When Zn₃MgS₄ (P4̄3m) (-1.5% biaxial strain parallel to (111), zero out-of-plane strain) is calculated with PET-MAD-S 1.6 (machine-learned potential), the energy difference ΔE with respect to the unstrained lattice is 4.870 meV/atom and the average of the two in-plane principal stresses (tension taken as positive) is -2.663 GPa.

We ran DFT (PBE) on MgS (P6₃mc) (-1.5% strain applied along the [11̄00] axis) and found that its energy difference ΔE with respect to the unstrained lattice is 0.887 meV/atom and its longitudinal stress in uniaxial tension (+) or compression (−) is -0.805 GPa.

We ran MACE-MPA-0 (machine-learned potential) on CuIn2Al3O8 (Cm) (-0.5% biaxial strain in the (001) plane) and found that its energy difference ΔE with respect to the unstrained lattice is 0.404 meV/atom and its average of the two in-plane principal stresses (tension taken as positive) is -1.135 GPa.

When SbNbN₂Cl₂ (R3m) (+6.75% shear, axes [11̄00] and [0001]) is calculated with PBE+D3(BJ), the energy difference ΔE with respect to the unstrained lattice is 3.058 meV/atom and the stress in shear is 0.879 GPa.

When rutile TiO₂ (P4₂/mnm) (biaxially strained by -1.5% in the (001) plane) is calculated with Buckingham (force field), the energy difference ΔE with respect to the unstrained lattice is 6.684 meV/atom and the average of the two in-plane principal stresses (tension taken as positive) is -7.202 GPa.

We ran DFT (PBEsol) on GeSi₂O₆ (C2) (biaxially strained by +1% in the (001) plane) and found that its energy difference ΔE with respect to the unstrained lattice is 0.397 meV/atom and its average of the two in-plane principal stresses (tension taken as positive) is 0.733 GPa.

When ScInAl2As4 (P3m1) (+0.75% biaxial strain in the (0001) plane) is calculated with PET-OMAD-S (machine-learned potential), the energy difference ΔE with respect to the unstrained lattice is 0.890 meV/atom and the average of the two in-plane principal stresses (tension taken as positive) is 0.744 GPa.

We ran CHGNet 0.3.0 (machine-learned potential) on NbVO₄ (Pc) (biaxially strained by -0.8% in the (001) plane) and found that its energy difference ΔE with respect to the unstrained lattice is 0.907 meV/atom and its average of the two in-plane principal stresses (tension taken as positive) is -1.603 GPa.

When Ti2Nb3Mo3 (Pmm2) (+2.4% biaxial strain in the (010) plane) is calculated with PET-MAD-S 1.6 (machine-learned potential), the energy difference ΔE with respect to the unstrained lattice is 9.636 meV/atom and the average of the two in-plane principal stresses (tension taken as positive) is 3.777 GPa.

We ran PET-OMat-S (machine-learned potential) on zinc blende BP (F4̄3m) (+1.5% strain applied along the [111] axis) and found that its energy difference ΔE with respect to the unstrained lattice is 2.831 meV/atom and its longitudinal stress in uniaxial tension (+) or compression (−) is 5.235 GPa.

When α-quartz SiO₂ (P3₂21) (biaxially strained by -3% in the (0001) plane) is calculated with MACE-MPA-0 (machine-learned potential), the energy difference ΔE with respect to the unstrained lattice is 6.741 meV/atom and the average of the two in-plane principal stresses (tension taken as positive) is -2.798 GPa.

When tetragonal perovskite TiBaO₃ (biaxially strained by +1.6% in the (110) plane) is calculated with DFT-LDA, the energy difference ΔE with respect to the unstrained lattice is 6.065 meV/atom and the average of the two in-plane principal stresses (tension taken as positive) is 4.746 GPa.

When Ni4Si3Ge (Pm) (+2% uniaxial strain along [100]) is calculated with DFT (PBEsol), the energy difference ΔE with respect to the unstrained lattice is 2.707 meV/atom and the longitudinal stress in uniaxial tension (+) or compression (−) is 3.308 GPa.

When Hg3S2Se (C2) (+1% biaxial strain in the (001) plane) is calculated with PBE+D3(BJ), the energy difference ΔE with respect to the unstrained lattice is 0.460 meV/atom and the average of the two in-plane principal stresses (tension taken as positive) is 0.327 GPa.

When W₆Ta (Fmmm) (biaxially strained by -1% in the (010) plane) is calculated with GFN1-xTB (tight binding), the energy difference ΔE with respect to the unstrained lattice is 6.931 meV/atom and the average of the two in-plane principal stresses (tension taken as positive) is -6.772 GPa.

When Ag2ZnGeS4 (I-4) (+0.75% biaxial strain in the (001) plane) is calculated with PET-OMat-S (machine-learned potential), the energy difference ΔE with respect to the unstrained lattice is 0.444 meV/atom and the average of the two in-plane principal stresses (tension taken as positive) is 0.431 GPa.